Mn2FeCo9 [P4/mmm] by MEAM (force field) -> second-order elastic constant C$_{44}$ 98.82 GPa
As$_{2}$S$_{3}$Y$_{4}$ [P$\bar{6}$m2, hexagonal] by MACE-MPA-0+D3(BJ) (machine-learned potential) -> second-order elastic constant C$_{44}$ 24.53 GPa, ν$_{H}$ 0.334, isotropic aggregate V$_{P}$ 4.866 km s⁻¹, S-wave velocity of the polycrystalline material 2.427 km s⁻¹, Θ$_{D}$ (elastic) 277.3 K
bcc K by optB88-vdW -> second-order elastic constant C$_{44}$ 4.04 GPa, ν$_{H}$ 0.316; vs observed: C44 1.9 GPa (300 K), Poisson's ratio 0.35 (bcc)
Al$_{4}$AsP$_{2}$Sb [R3m, rhombohedral] by GFN1-xTB (tight binding) -> second-order elastic constant C$_{44}$ 7.43 GPa, ν$_{H}$ 0.388, empirical Vickers hardness estimate 2.533 GPa, isotropic aggregate V$_{P}$ 5.173 km s⁻¹, S-wave velocity of the polycrystalline material 2.212 km s⁻¹, Θ$_{D}$ (elastic) 264.9 K